Within DFT (r2SCAN), Hf2TiVN4 [#99] (-1.2% [100] uniaxial strain) is found to have a c of 8.795 Å, a D_calc of 10.15 g/cm3, a mean NN distance of 2.077 Å, a shortest bond length from Ti to its first coordination sphere of 1.983 Å, a distance from Ti to its farthest first-shell neighbor of 2.359 Å and a strain averaged over the two transverse directions of 0.315 %. Within DFT (PBEsol), Mg2Pb3As3 [#99] (remark: doubtful) is found to have a c of 7.531 Å. NaO4I [#88] (-1.2% [110] uniaxial strain) was studied in DFT (LDA), where its c equals 11.39 Å, its D_calc equals 4.644 g/cm3, its mean NN distance equals 1.883 Å, its shortest bond length from I to its first coordination sphere equals 1.781 Å, its distance from I to its farthest first-shell neighbor equals 1.784 Å and its strain averaged over the two transverse directions equals 0.367 %. Experimentally, unstrained NaO4I (H0_4, tetragonal, I41/a) has a density of 4.174 g/cm³. Experimentally, unstrained NaO4I (scheelite type, I41/a) has a = 5.337, c = 11.947 Å (single crystal, X-ray diffraction). Sr2TiSnO6 [#87] (+1.6% [100] uniaxial strain) was studied in DFT (PBEsol), where its c equals 7.987 Å, its D_calc equals 5.784 g/cm3, its mean NN distance equals 2.091 Å, its shortest bond length from Ti to its first coordination sphere equals 1.946 Å, its distance from Ti to its farthest first-shell neighbor equals 1.966 Å and its strain averaged over the two transverse directions equals -0.388 %. Within DFT (PBEsol), TaGe2 (tantalum digermanide) [#139] (+2% [100] uniaxial strain) is found to have a c of 8.423 Å, a D_calc of 11.26 g/cm3, a mean NN distance of 2.759 Å, a shortest bond length from Ge to its first coordination sphere of 2.758 Å, a distance from Ge to its farthest first-shell neighbor of 2.832 Å and a strain averaged over the two transverse directions of -0.540 %. Measurements on unstrained TaGe2 (CrSi2 type, P6222) find a density of 11.392 g/cm³ (X-ray density). Within DFT (PBE), Sr3Ru2O7 (bilayer strontium ruthenate) [#139] (+2% [100] uniaxial strain) is found to have a c of 20.34 Å, a D_calc of 5.877 g/cm3, a mean NN distance of 2.136 Å, a shortest bond length from Sr to its first coordination sphere of 2.444 Å, a distance from Sr to its farthest first-shell neighbor of 2.843 Å and a strain averaged over the two transverse directions of -0.392 %. In the lab, unstrained Sr3Ru2O7 (I4/mmm) shows a = 3.88, c = 20.68 Å. SrCaHfIrO6 [#82] (+2.25% [100] uniaxial strain) was studied in DFT (PBEsol), where its c equals 8.018 Å, its D_calc equals 7.870 g/cm3, its mean NN distance equals 2.101 Å, its shortest bond length from O to its first coordination sphere equals 1.983 Å, its distance from O to its farthest first-shell neighbor equals 2.055 Å and its strain averaged over the two transverse directions equals -0.714 %. Al2CS [#160] (-1% [11-20] uniaxial strain) was studied in DFT (LDA), where its c equals 17.90 Å, its D_calc equals 2.730 g/cm3, its mean NN distance equals 2.015 Å, its shortest bond length from C to its first coordination sphere equals 1.889 Å, its distance from C to its farthest first-shell neighbor equals 2.000 Å and its strain averaged over the two transverse directions equals 0.225 %. CuCrTe2 [#115] (-1% [100] uniaxial strain) was studied in DFT (PBEsol), where its c equals 5.882 Å, its D_calc equals 5.922 g/cm3, its mean NN distance equals 2.552 Å, its shortest bond length from Cr to its first coordination sphere equals 2.592 Å, its distance from Cr to its farthest first-shell neighbor equals 2.592 Å and its strain averaged over the two transverse directions equals 0.412 %. Within r2SCAN+D3(BJ), PbSnI6 [#146] (-2.4% [11-20] uniaxial strain) is found to have a c of 20.25 Å, a D_calc of 5.386 g/cm3, a mean NN distance of 2.928 Å, a shortest bond length from I to its first coordination sphere of 2.883 Å, a distance from I to its farthest first-shell neighbor of 3.242 Å and a strain averaged over the two transverse directions of 0.750 %. WS2 (tungsten disulfide) [#194] (+2.4% [11-20] uniaxial strain) was studied in PBE+D3(BJ), where its c equals 12.09 Å, its D_calc equals 7.769 g/cm3, its mean NN distance equals 2.401 Å, its shortest bond length from W to its first coordination sphere equals 2.401 Å, its distance from W to its farthest first-shell neighbor equals 2.420 Å and its strain averaged over the two transverse directions equals -0.419 %. As measured, unstrained WS2 (2H, P63/mmc) has a = 3.153, c = 12.323 Å. As measured, unstrained WS2 (hexagonal, P63/mmc) has a density of 7.5 g/cm³ (298 K). Ti3Co3Ge2Si [#174] ((10-10) biaxial strain, ε = +0.75%) was studied in DFT (PBEsol), where its c equals 3.757 Å, its D_calc equals 6.900 g/cm3, its mean NN distance equals 2.404 Å, its shortest bond length from Si to its first coordination sphere equals 2.289 Å, its distance from Si to its farthest first-shell neighbor equals 2.576 Å and its (10-10) out-of-plane strain equals -0.641 %. Within DFT (PBE), Ni9Sn2Sb [#139] (-3% [100] uniaxial strain) is found to have a c of 22.06 Å, a D_calc of 9.493 g/cm3, a mean NN distance of 2.593 Å, a shortest bond length from Sn to its first coordination sphere of 2.608 Å, a distance from Sn to its farthest first-shell neighbor of 2.654 Å and a strain averaged over the two transverse directions of 1.210 %. Within DFT (PBE), NiAgIn3 [#156] ((10-10) biaxial strain, ε = +0.5%) is found to have a c of 5.573 Å, a D_calc of 8.139 g/cm3, a mean NN distance of 2.748 Å, a shortest bond length from Ni to its first coordination sphere of 2.709 Å, a distance from Ni to its farthest first-shell neighbor of 3.129 Å and a (10-10) out-of-plane strain of -0.479 %. Within PBE+D3(BJ), KLiH2O2 [#5] (remark: doubtful) is found to have a c of 3.248 Å. Within DFT (PBEsol), PtCoPd [Imm2] (remark: doubtful) is found to have a c of 8.126 Å. Hg2SeTe [#160] ((10-10) biaxial strain, ε = +2%) was studied in DFT (PBEsol), where its c equals 22.34 Å, its D_calc equals 7.839 g/cm3, its mean NN distance equals 2.708 Å, its shortest bond length from Se to its first coordination sphere equals 2.663 Å, its distance from Se to its farthest first-shell neighbor equals 2.726 Å and its (10-10) out-of-plane strain equals -2.212 %. Within DFT (PBEsol), CdHgS2 [#156] ((10-10) biaxial strain, ε = +0.8%) is found to have a c of 6.805 Å, a D_calc of 6.178 g/cm3, a mean NN distance of 2.539 Å, a shortest bond length from Hg to its first coordination sphere of 2.550 Å, a distance from Hg to its farthest first-shell neighbor of 2.558 Å and a (10-10) out-of-plane strain of -0.914 %. WS3 (tungsten trisulfide) [#130] was studied in DFT (PBE) (remark: doubtful), where its c equals 12.88 Å. MnFePtCo [#99] ((100) biaxial strain, ε = -2.4%) was studied in DFT (PBEsol) (remark: doubtful), where its c equals 6.412 Å, its D_calc equals 12.44 g/cm3, its mean NN distance equals 2.465 Å, its shortest bond length from Co to its first coordination sphere equals 2.391 Å, its distance from Co to its farthest first-shell neighbor equals 2.832 Å and its (100) out-of-plane strain equals 2.962 %. Within DFT (PBE), NbWCr2N2 [#129] ((100) biaxial strain, ε = +0.75%) is found to have a c of 14.79 Å, a D_calc of 10.20 g/cm3, a mean NN distance of 2.073 Å, a shortest bond length from N to its first coordination sphere of 1.988 Å, a distance from N to its farthest first-shell neighbor of 2.327 Å and a (100) out-of-plane strain of -0.564 %. TiRhAl2 [#166] was studied in DFT (PBE) (remark: doubtful), where its c equals 25.72 Å. Within DFT (r2SCAN), TaVCN [#157] (-0.75% [11-20] uniaxial strain) is found to have a c of 5.516 Å, a D_calc of 10.66 g/cm3, a mean NN distance of 2.135 Å, a shortest bond length from V to its first coordination sphere of 2.102 Å, a distance from V to its farthest first-shell neighbor of 2.139 Å and a strain averaged over the two transverse directions of 0.163 %. La2Ru3Pt3B4 [#191] ((10-10) biaxial strain, ε = -1%) was studied in DFT (PBEsol), where its c equals 5.821 Å, its D_calc equals 12.28 g/cm3, its mean NN distance equals 2.287 Å, its shortest bond length from La to its first coordination sphere equals 2.818 Å, its distance from La to its farthest first-shell neighbor equals 3.336 Å and its (10-10) out-of-plane strain equals 1.093 %.